First-principles data

When Ba₂Zn₃Ga₄Sn (space group P4̄m2) is calculated with DFT-r2SCAN, the Im ε_inter at ħω = 0.5 eV is 72, the Im ε_inter at ħω = 0.75 eV is 34, the Im ε_inter at ħω = 1 eV is 20, the Im ε_inter at ħω = 1.25 eV is 18, the Im ε_inter at ħω = 1.5 eV is 19 and the Im ε_inter at ħω = 2 eV is 24.

When AgSnNb₂S₄ (space group P3̄m1) is calculated with DFT-r2SCAN, the density of states at the Fermi level is 0.22 per eV per atom.